Calculations on perovskite SrZrO3 with 1 Sr for Zr and 1 O vacancy in 8 formula units (lowest arrangement found, stress-free, space group P1) with DD-PBE0 on r2SCAN+rVV10 geometries (remark: not checked against measurements) yield a theoretical electronic band gap of 4.62 eV. Calculations on Al on Y's site next to interstitial H in cubic Y2O3 (Ia-3) (charge +2, spin 1/2, on the Y site with 6 O at a mean 2.28 Å, about C1 symmetry, nucleus: Y with 6 O at 2.23 to 2.37 Å, 2.25 Å from the atom with the most spin) with HSE06 yield an atomic spin population (Voronoi partitioning) of -0.013 electrons, a s-projected spin magnetization within the atom's PAW sphere of -0.002 electrons, a PAW-sphere p spin population of the atom of -0.007 electrons and a d contribution to the site's PAW-sphere spin magnetisation of -0.015 electrons. Calculations on the earliest first-order saddle point in the aqueous HF<sub>2</sub>⁻ cleavage of the Si-Si linkage of Si(OH)<sub>3</sub>-SiH(SiH<sub>3</sub>)<sub>2</sub>, a cluster representing silicon (3 further explicit waters, etchant at 1 mol/L, associative path; at this point: Si-F forms) with ωB97M-V/SMD//B3LYP-D4 yield a Si(central)–Si(leaving) Wiberg index of 0.88, a central Si atomic charge (IAO) of 1.56 e, a charge of the departing Si atom in the intrinsic atomic orbital basis of -0.06 e and a Si-F Wiberg bond order (forming bond) of 0.16. With DD-r2SCAN, we obtain for Au at a substitutional site complexed with Ga at a substitutional site in diamond cubic Si (lowest formation energy configuration for each q) (remark: the spin is unsure) an ε(0/+1) − E<sub>v</sub> of 0.20 eV, a pressure dependence of the (+1/0) level above E<sub>V</sub>, d(E<sub>T</sub> − E<sub>V</sub>)/dP of 2 meV/GPa and a shift per unit pressure of the (+1/0) trap depth measured from the conduction band edge, E<sub>C</sub> − E<sub>T</sub> of -19 meV/GPa. Calculations on gaseous AlH(SiH3) (name: hydrido(silyl)aluminium) with binary-encounter-Bethe (BEB) theory on G0W0 levels//ωB97X-D3(BJ) (remark: not checked against measurements) yield a total ionisation cross section σ<sub>ion</sub> for 50 eV electrons of 9.43 Å², a total ionisation cross section σ<sub>ion</sub> for 70 eV electrons of 9.10 Å², a total ionisation cross section σ<sub>ion</sub> for 100 eV electrons of 8.18 Å², a total ionisation cross section σ<sub>ion</sub> for 200 eV electrons of 5.79 Å², a total ionisation cross section σ<sub>ion</sub> for 500 eV electrons of 3.11 Å² and a total ionisation cross section σ<sub>ion</sub> for 1000 eV electrons of 1.82 Å². Calculations on an O atom (neighbours Ga at 1.87 Å (which has 4 O), Zn at 1.91 Å (3 O), Zn at 2.07 Å (4 O), Zn at 2.10 Å (4 O); 2.84 Å from the defect) at an O vacancy (charge +2; the missing O was bonded to 4 Zn; nearest metals Zn at 1.9 Å, Zn at 2.4 Å, Zn at 2.7 Å, Zn at 2.8 Å and Ga at 3.1 Å) in amorphous GaZnO_x (Ga/Zn = 1/5) (1 eV broadening, energies calibrated against the measured ZnO peak) with r2SCAN with a full core hole (remark: not checked against measurements; a learned potential made the glass; includes a lasting rearrangement of the glass) yield an O K-edge XAS peak cross-section (1st of 2 peaks) of 0.96 Mb and an O K-edge XANES peak height (absolute cross section, 2nd of 2 peaks) of 1.14 Mb. With HSE06, we obtain for Sc at the Si position complexed with an interstitial H atom in 4H-SiC (P6<sub>3</sub>mc) (lowest formation energy configuration for each q) (remark: not checked against measurements) a Fermi level above E<sub>V</sub> at which the stable charge state changes between 0 and -2, for a hydrostatic volume change of -1.5% of 2.643 eV, a Fermi level above E<sub>V</sub> at which the stable charge state changes between 0 and -2, for a hydrostatic volume change of +1.5% of 2.605 eV, a CTL (0/-2) referenced to the valence band edge, -2% in-plane biaxial strain on (001) of 2.576 eV, a CTL (0/-2) referenced to the valence band edge, +2% in-plane biaxial strain on (001) of 2.486 eV, a (0/-2) charge transition level above the VBM at -1% strain under uniaxial stress along [100], most favorable defect orientation of 2.565 eV and a (0/-2) charge transition level above the VBM at +1% strain under uniaxial stress along [100], most favorable defect orientation of 2.585 eV. Calculations on a Ga atom (neighbours O at 1.82, 1.82, 1.83 and 1.84 Å; nearest metal Ga at 2.81 Å; 2.44 Å from the defect) at interstitial H (charge +1; as a hydroxyl; nearest metals Ga at 2.4 Å, Zn at 2.6 Å, Ga at 2.7 Å, Ga at 2.9 Å and Zn at 3.0 Å) in In-Ga-Zn oxide (amorphous, 1:3:2 metal atomic ratio) with HSE06 on r2SCAN geometries (remark: such values missed their lab check; a learned potential made the glass) yield a ⁷¹Ga NMR quadrupolar coupling parameter C_Q of -12.5 MHz and an EFG asymmetry parameter η of 0.34. With B2GP-PLYP-D3(BJ)//ωB97X-D3(BJ), we obtain for the gas-phase dissociative electron attachment e⁻ + Mo(vtms)(CO)5 → Mo(CO)5⁻ + SiMe3(vinyl) (vtms: vinyltrimethylsilane) (remark: not checked against measurements) a thermodynamic threshold energy at 0 K of -0.57 eV. With r2SCAN+rVV10, we obtain for Li adatom on a freestanding 1T-phase HfS<sub>2</sub> monolayer a lowest-energy charge state for a mid-gap Fermi level of 1 e. Calculations on an interstitial Ar atom in cubic IrAl (Pm-3m) (in equilibrium with argon at 1 bar, assuming no compound precipitates) with r2SCAN+rVV10 on rescaled r2SCAN geometries (remark: not checked against measurements; the real crystal is probably full of vacancies, unlike this ideal one; the small cell strains the interstitial, raising its energy) yield a log10 of the argon solubility (atoms per host atom) at 100 °C of -209.2, a log10 of the argon solubility (atoms per host atom) at 400 °C of -118.9 and a log10 of the argon solubility (atoms per host atom) at 800 °C of -76.9. With LAK on r2SCAN geometries, we obtain for a Ga atom (bonded to 4 O; 3.81 Å from the defect) at interstitial H (charge -1; as a hydroxyl; nearest metals Ga at 2.5 Å, In at 2.7 Å, Ga at 2.7 Å, Ga at 2.9 Å and Ga at 2.9 Å) in amorphous InGaO_x (In/Ga = 1/5) (remark: such values missed their lab check; a learned potential made the glass; metals trap two of the electrons, and in HSE06 such forms are almost never as stable as charge +1) a ⁷¹Ga NMR quadrupolar coupling parameter C_Q of 13.4 MHz. With HSE06 ΔSCF, we obtain for a Zn atom (bonded to 4 O at 1.98 to 2.22 Å; 2.5 Å from the defect's centre; 1.2 Å into the amorphous Al2O3 from the interface) at N on O's site with added H (charge +5; spin moment 1 μB; 1.1 Å into the amorphous InGaZn4O7 from the interface) in a stack of Al<sub>2</sub>O<sub>3</sub> on InGaZn<sub>4</sub>O<sub>7</sub> (both amorphous) (remark: atoms' shifts narrowly missed their lab check; one small model of the interface; the mean of any spin-split line; includes a wider rearrangement of the stack; atoms move off their sites) a Zn 2p chemical shift relative to the same atom in the absence of the defect of 2.14 eV. Calculations on the aqueous conversion of [Hg(C3H4N2)2(H2O)2]²⁺ (distorted seesaw, singlet, ligand bound by 2 ring N, protonated at ring N ×2) to [Hg(C3H4N2)2(H2O)]²⁺ (T-shaped, singlet, ligand bound by 2 ring N, protonated at ring N ×2) (balanced by liquid water; ligand, in any protonation state: pyrazole) with ωB97M-V/SMD//B3LYP-D4 with no outer waters (remark: not checked against measurements) yield a standard Gibbs energy change (ΔG°, 25 °C) of 3.1 kJ mol⁻¹. With r2SCAN molecular dynamics, we obtain for one impact of a neutral 25 eV He atom on W(100) without adsorbates (incidence ⊥ surface, two top-layer W atoms 1.18 and 1.79 Å off the incident axis, slab T = 0 K, depth from the top host atom (+ below, − above)) (remark: one trajectory, not a mean) a potential energy gain after 12.5 fs of 9.78 eV, a potential energy gain after 15.3 fs of 12.70 eV, a potential energy gain after 30.4 fs of 20.17 eV, a potential energy gain after 46.3 fs of 10.18 eV, a potential energy gain after 87.4 fs of 17.09 eV and a potential energy gain after 140.3 fs of 14.47 eV. Calculations on F bound to the Si vacancy in hexagonal VSi<sub>2</sub> (P6<sub>2</sub>22) with PBEsol on rescaled r2SCAN geometries (remark: not checked against measurements) yield a log₁₀(N<sub>vac</sub>/N<sub>host</sub>) for a trapped F fraction of 0.5 at T = 100 °C of -42.8, a log₁₀(N<sub>vac</sub>/N<sub>host</sub>) for a trapped F fraction of 0.5 at T = 400 °C of -24.0 and a log₁₀(N<sub>vac</sub>/N<sub>host</sub>) for a trapped F fraction of 0.5 at T = 800 °C of -15.3.